Relaxed structures from a DFT study of one Ar atom in amorphous InGaZnO4

They can include metastable forms, forms that only their symmetry keeps from distorting, and reference structures, such as a clean host or a free molecule. Many lattices were held, and may come from another functional. Learned potentials proposed many of the starting structures, and made any amorphous part.

A cell of the film with one added Ar (1 Ar, 15 Ga, 15 In, 60 O and 15 Zn atoms), relaxed in r2SCAN+rVV10:
106
Lattice="10.6011 -0.0591 0.396 -0.0658 11.1756 0.1411 0.3938 0.1382 10.859" pbc="T T T"
Zn 2.379 8.988 0.515
O 0.236 2.733 0.584
Ga 9.242 3.64 0.807
In 9.811 7.149 0.902
Zn 5.92 2.894 1.017
Ga 0.602 0.948 1.102
O 5.964 4.899 1.055
O 3.459 7.287 1.167
O 9.294 9.21 1.183
Zn 2.281 5.748 1.309
Zn 3.038 2.42 1.571
O 4.35 0.067 1.857
Ga 6.821 8.037 1.878
O 0.543 6.448 1.997
O 7.079 1.721 2.061
O 8.149 6.797 2.102
O 9.663 0.46 2.332
O 2.209 4.142 2.407
O 1.825 1.075 2.53
O 2.156 9.109 2.53
O 4.587 2.831 2.568
O 8.86 3.967 2.59
O 6.922 9.71 2.603
Ga 8.807 10.007 2.82
In 7 5.252 2.881
Ga 3.781 7.856 2.913
Zn 5.512 1.191 3.016
In 0.246 4.496 2.984
O 5.591 7.188 2.99
Ga 2.949 10.714 3.136
In 8.584 1.844 3.45
In 0.723 7.881 3.584
Zn 3.619 4.104 3.794
O 9.555 8.796 3.994
O 3.149 6.568 4.113
O 4.256 9.353 4.056
O 10.5 2.568 4.348
O 5.319 4.88 4.319
Ga 6.123 9.973 4.32
Ga 1.376 1.587 4.494
O 0.441 5.924 4.597
O 7.959 10.962 4.592
O 2.551 0.078 4.757
O 5.596 0.491 4.866
O 7.81 5.389 4.86
O 2.702 2.814 5.133
In 5.331 6.966 5.132
O 7.861 2.551 5.278
O 6.627 8.6 5.454
O 1.374 8.392 5.575
Zn 8.523 9.175 5.603
Ga 9.355 5.736 5.732
In 6.403 3.949 5.772
Zn 3.032 9.428 5.791
In 3.993 1.207 6.044
In 2.197 6.435 6.013
Zn 7.339 0.792 6.065
O 0.549 1.528 6.31
Zn 9.581 2.604 6.309
O 3.959 7.699 6.615
O 9.004 7.294 6.662
O 5.431 2.506 6.919
O 9.854 4.415 6.898
O 6.073 5.91 6.934
Zn 1.914 3.202 6.997
O 9.516 9.996 6.987
O 3.209 4.9 7.051
O 3.835 10.492 7.285
O 8.435 1.145 7.639
Ga 7.463 6.979 7.643
In 10.64 8.462 7.721
Ga 10.181 0.257 7.819
O 1.009 6.714 7.84
O 3.07 1.82 7.919
Ar 7.582 3.592 8.074
Ga 4.517 5.725 8.057
O 6.78 8.555 8.275
In 4.745 8.929 8.3
O 0.996 10.216 8.297
O 0.854 3.562 8.575
In 10.183 5.172 8.809
In 4.697 2.732 8.975
O 8.244 6.066 9.029
In 2.62 11.259 9.089
O 4.183 7.129 9.244
O 5.333 4.685 9.376
Zn 2.179 6.875 9.436
O 9.485 8.543 9.615
O 9.964 0.442 9.734
In 8.044 1.242 9.811
Ga 7.702 8.939 9.863
Ga 1.814 3.586 10.125
O 4.049 10.023 10.075
Zn 7.25 5.029 10.227
O 5.983 1.793 10.304
O 2.54 5.234 10.367
O 1.3 8.294 10.406
O 7.11 10.579 10.351
O 3.169 2.373 10.519
Ga 10.634 9.927 10.488
O 8.317 3.256 10.559
O 10.218 5.359 10.896
Zn 5.207 6.535 10.938
O 6.663 7.901 11.012
O 1.539 10.972 10.95
Zn 5.427 11.065 11.138

A cell of the film with one added Ar (1 Ar, 15 Ga, 15 In, 60 O and 15 Zn atoms), relaxed in r2SCAN+rVV10:
106
Lattice="10.6011 -0.0591 0.396 -0.0658 11.1756 0.1411 0.3938 0.1382 10.859" pbc="T T T"
Zn 2.401 8.989 0.439
In 9.881 7.073 0.811
Ga 8.987 3.588 0.89
O 5.94 4.987 0.91
Zn 5.867 3.044 0.992
Ga 0.599 0.965 1.143
O 3.481 7.282 1.115
O 10.608 2.674 1.16
O 9.407 9.149 1.277
Zn 2.369 5.72 1.402
O 4.35 0.015 1.743
Zn 2.95 2.484 1.672
O 7.275 1.858 1.787
O 8.115 6.783 1.834
Ga 6.863 8.124 1.854
O 0.519 6.339 1.991
O 9.728 0.399 2.491
O 4.63 2.843 2.478
O 2.2 9.15 2.461
O 1.839 1.108 2.563
O 2.269 4.149 2.565
Zn 5.632 1.156 2.657
O 8.735 3.999 2.68
In 6.938 5.323 2.737
O 7.05 9.729 2.705
O 5.627 7.192 2.949
Ga 3.817 7.895 2.86
Ga 8.946 9.912 2.902
In 0.232 4.409 2.978
Ga 2.995 10.742 3.107
In 8.529 1.752 3.525
In 0.877 7.792 3.542
Zn 3.808 3.884 3.936
O 2.829 6.724 3.91
O 9.675 8.713 4.098
O 4.303 9.308 4.072
O 5.468 4.86 4.398
Ga 6.178 10.106 4.395
O 5.423 0.592 4.452
O 10.512 2.54 4.452
Ga 1.439 1.548 4.576
O 7.904 5.892 4.627
O 0.463 5.729 4.694
O 7.988 11.011 4.734
O 2.429 11.14 4.86
In 5.636 7.034 5.068
O 2.92 2.62 5.216
O 7.8 2.475 5.32
O 6.721 8.725 5.502
Zn 2.963 9.27 5.644
In 7.041 4.298 5.704
Ga 9.395 5.977 5.688
O 1.293 8.297 5.654
Zn 8.641 9.215 5.669
In 2.201 6.359 5.975
In 4.15 0.808 6.096
O 0.655 1.601 6.412
Zn 9.597 2.645 6.366
O 4.097 7.457 6.436
Zn 7.581 0.42 6.461
O 9.084 7.423 6.757
O 9.092 4.512 6.857
O 6.31 5.943 6.918
O 3.267 4.881 7.044
Zn 2.136 3.107 7.059
O 9.405 10.139 7.177
O 3.28 10.257 7.276
O 5.785 11.131 7.274
Ar 6.115 2.748 7.552
O 8.634 1.488 7.768
Ga 4.567 6.012 7.802
Ga 7.587 7.025 7.766
In 10.683 8.53 7.837
O 0.94 6.616 7.851
Ga 10.228 0.396 7.982
O 3.439 1.864 7.995
In 4.923 9.325 8.142
O 6.823 8.544 8.341
O 0.88 10.327 8.428
O 0.878 3.568 8.507
In 10.054 5.029 8.757
In 2.643 0.172 8.969
O 4.19 7.356 9.066
O 5.313 4.918 9.217
O 8.31 6.108 9.158
Zn 2.268 6.811 9.374
In 4.224 3.21 9.525
O 9.462 8.617 9.698
O 9.914 0.543 9.921
In 8.005 1.411 9.853
Ga 7.689 9.101 9.883
Zn 7.112 4.933 9.988
O 4.03 10.114 10.005
O 8.407 3.439 10.221
O 5.811 2.03 10.325
Ga 1.406 3.8 10.28
O 7.075 10.762 10.293
O 2.697 5.132 10.382
O 1.346 8.206 10.353
Ga 10.58 10.014 10.588
O 2.733 2.391 10.675
Zn 5.218 6.771 10.726
O 10.421 5.132 10.92
O 6.566 8.169 11.036
O 1.532 10.97 10.996
Zn 5.329 11.212 10.966
